First-principles data

compound; case; functional; remark; log10 of the reaction probability per collision from the gas (300 °C, if the layer doesn't block it)
CH3OH* → CH2OH* + H* on acac-precovered Rh(111) (1.3 acac/nm²); 1.57 nm² cell, acac: acetylacetonate; harmonic transition-state theory on rev-vdW-DF2; "this method missed its lab check on clean surfaces' barriers; any barrier to entering the layer is left out"; -2.1
the reaction MoHCp(CO)3* → MoHCp(CO)2* + CO* on Mo(110) precovered with 9.1 NH per nm²; 1.75 nm² cell; harmonic transition-state theory on RPBE//rev-vdW-DF2; "the layer has a lower arrangement that the search missed; may be too fast, as any rise to the separated fragments isn't counted"; -0.2
reaction N2H4* → 2 NH2* on Ru(10-15) precovered with 2.2 tmm per nm²; 1.35 nm² cell, tmm: trimethylenemethane; harmonic transition-state theory on RPBE//rev-vdW-DF2; "the layer has a lower arrangement that the search missed; counts from the reactant's rearranged layer; the search may have missed a lower arrangement of the layer; any barrier to entering the layer is left out"; -0.1
reaction SiH3N(CH3)2* → N(CH3)2* + SiH3* on Si-terminated MnP-type RhSi(011) (axes b < a < c) precovered with 3.8 PF3 per nm²; A = 1.58 nm²; harmonic transition-state theory on r2SCAN+rVV10//rev-vdW-DF2; "the same calculation in rev-vdW-DF2 missed its lab check on clean surfaces' barriers; the barrier may be far too high, as the path may not begin at the reactant's lowest pose; only an estimate, as no saddle converged; may be too fast, as any rise to the separated fragments isn't counted"; -0.3
the reaction HF* → F* + H* on Si-terminated TaSi2(10-12) precovered with 19.6 F per nm²; 1.53 nm² cell; harmonic transition-state theory on r2SCAN+rVV10//rev-vdW-DF2; "the same calculation in rev-vdW-DF2 missed its lab check on clean surfaces' barriers; the layer has a lower arrangement that the search missed; the surface itself rearranges; counts from the reactant's rearranged layer; the top may be too high, as its layer is in a higher form than the reactant's; may include a further rebuilding of the surface; a lower path, on which other bonds change too, may exist"; -17.6
reaction NiCp(NO)* → Ni(cyclo[CCHCHCHCH])(NO)* + H* on Ni/Si-terminated NiSi(111) precovered with 4.3 I per nm²; A = 1.16 nm²; harmonic transition-state theory on r2SCAN+rVV10//rev-vdW-DF2; "the same calculation in rev-vdW-DF2 missed its lab check on clean surfaces' barriers; the barrier may be too high, as the path starts above the reactants' lowest state; the layer rearranges into a higher form than its reference, and a lower one may exist; may be too fast, as any rise to the separated fragments isn't counted"; -2.1
*SiCl3OH decomposition to *SiCl3 + *OH over the Si-terminated (110) facet of Mo3Si already covered by 11.8 O adatoms per nm²; A = 1.35 nm²; harmonic transition-state theory on optB88-vdW//rev-vdW-DF2; "the same calculation in rev-vdW-DF2 missed its lab check on clean surfaces' barriers; the layer has a lower arrangement that the search missed; the surface itself rearranges; only an estimate, as no saddle converged"; -12.9
bond-breaking step Ir(CH2CHCH2)3* → Ir(CH2CHCH2)2(CH2CCH2)* + hydrogen adatom on iridium (111) with a preadsorbed CH3C density of 5.0 nm⁻²; A = 1.61 nm²; harmonic transition-state theory on optB88-vdW//rev-vdW-DF2; "the same calculation in rev-vdW-DF2 missed its lab check on clean surfaces' barriers; the barrier may be too low, as DFT didn't follow the whole path; any barrier to entering the layer is left out"; -0.7